[r2SCAN+rVV10] YAgTe2 (C2/m): shear elastic modulus = 17 GPa, elastic modulus (E) = 45 GPa
[r2SCAN+rVV10] C₂O₃F₂ (P2₁2₁2₁, orthorhombic): shear elastic modulus = 4 GPa, elastic modulus (E) = 12 GPa
[r2SCAN meta-GGA] GaZr (I4₁/amd, tetragonal): shear elastic modulus = 83 GPa, elastic modulus (E) = 203 GPa
[r2SCAN+rVV10] Gd₄C₂I₅ (C2/m, monoclinic): shear elastic modulus = 20 GPa, elastic modulus (E) = 51 GPa
[r2SCAN+rVV10] A15 Nb₃Te: shear elastic modulus = 96 GPa, elastic modulus (E) = 245 GPa
[r2SCAN meta-GGA] CdNa (Fd3̄m, cubic): shear elastic modulus = 11 GPa, elastic modulus (E) = 29 GPa
[r2SCAN meta-GGA] calcium ferrite-type Al₂CaO₄: shear elastic modulus = 137 GPa, elastic modulus (E) = 337 GPa
[r2SCAN+rVV10] Cd4TeSeS2 (I-42m): shear elastic modulus = 15 GPa, elastic modulus (E) = 40 GPa
[r2SCAN meta-GGA] PdCu7 (Fm-3m): shear elastic modulus = 61 GPa, elastic modulus (E) = 163 GPa
[r2SCAN meta-GGA] RuSn₃Zr₁₂O₃₂ (R3m, rhombohedral): shear elastic modulus = 49 GPa, elastic modulus (E) = 136 GPa
[r2SCAN meta-GGA] ZrTiSi2 (Pmn21): shear elastic modulus = 101 GPa, elastic modulus (E) = 248 GPa
[r2SCAN meta-GGA] Al₉Pt₄Sc₁₁ (Cmmm, orthorhombic): shear elastic modulus = 54 GPa, elastic modulus (E) = 137 GPa
[r2SCAN+rVV10] AlBi₃S₆ (P2₁/m, monoclinic): shear elastic modulus = 15 GPa, elastic modulus (E) = 37 GPa
[r2SCAN meta-GGA] CoRe₅ (Cmmm, orthorhombic): shear elastic modulus = 168 GPa, elastic modulus (E) = 436 GPa
[r2SCAN meta-GGA] LiNbO3-type ZnGeO₃: shear elastic modulus = 115 GPa, elastic modulus (E) = 295 GPa
[r2SCAN+rVV10] Sc₂Se₂S (C2/m, monoclinic): shear elastic modulus = 40 GPa, elastic modulus (E) = 98 GPa
[r2SCAN+rVV10] SnAg₂Li₆ (R3̄m, rhombohedral): shear elastic modulus = 19 GPa, elastic modulus (E) = 49 GPa
[r2SCAN meta-GGA] RuCs₄O₄ (C2/m, monoclinic): shear elastic modulus = 12 GPa, elastic modulus (E) = 31 GPa
[r2SCAN+U] Bi2FeGaO6 (R3): shear elastic modulus = 40 GPa, elastic modulus (E) = 107 GPa
[r2SCAN+rVV10] Ba₄GeAs₄ (P4̄3n, cubic): shear elastic modulus = 22 GPa, elastic modulus (E) = 56 GPa
[DFT (PBEsol)] NiCo₇Si₁₆ (Fm3̄m, cubic): shear elastic modulus = 78 GPa, elastic modulus (E) = 205 GPa
[r2SCAN meta-GGA] LuPrO₃ (Pnma, orthorhombic): shear elastic modulus = 76 GPa, elastic modulus (E) = 196 GPa
[r2SCAN+rVV10] W2AlSi3 (P3112): shear elastic modulus = 165 GPa, elastic modulus (E) = 399 GPa
[r2SCAN meta-GGA] Ta3Co5 (R-3m): shear elastic modulus = 95 GPa, elastic modulus (E) = 249 GPa
[r2SCAN+rVV10] Y₂BaS₄ (Pnma, orthorhombic): shear elastic modulus = 35 GPa, elastic modulus (E) = 90 GPa
[r2SCAN+rVV10] α″-Cd₃As₂ (P4₂/nmc, tetragonal): shear elastic modulus = 20 GPa, elastic modulus (E) = 53 GPa [experiment: Cd3As2 (I41/acd): Young's modulus = 43.6 GPa (polycrystal, ultrasonic wave velocities)]
[r2SCAN meta-GGA] TaNb2C2 (Immm): shear elastic modulus = 138 GPa, elastic modulus (E) = 348 GPa
[r2SCAN meta-GGA] HoAl3 (Pm-3m): shear elastic modulus = 73 GPa, elastic modulus (E) = 170 GPa
[r2SCAN meta-GGA] WVZr (Imma, orthorhombic): shear elastic modulus = 49 GPa, elastic modulus (E) = 136 GPa
[r2SCAN meta-GGA] InBiO₄ (I4₁md, tetragonal): shear elastic modulus = 60 GPa, elastic modulus (E) = 159 GPa
[r2SCAN meta-GGA] ordered YTe₀.₂₅Se₀.₇₅ (P6₃/mmc, hexagonal): shear elastic modulus = 36 GPa, elastic modulus (E) = 93 GPa
[r2SCAN meta-GGA] K3AuTe (Pnma): shear elastic modulus = 7 GPa, elastic modulus (E) = 19 GPa